r²SCAN+U run on MnCa3SrO5 (R3m, #160) finished: average volume per atom = 14 Å³/atom
r²SCAN run on InCs2BSe5 (Cc, #9) finished: net magnetization = 0.0 μB per atom
r²SCAN run on FeY2Si2 (C2/m, #12) finished: net magnetization = 0.0 μB per atom
r²SCAN+rVV10 run on EuCaO2 (R-3m, #166) finished: theoretical density = 6.28 g/cc, E_compound − E_competing phases = 38 meV per atom, atomisation energy per atom = 5.74 eV/atom, total density of states (TDOS) at E_F = 0.33 per eV per atom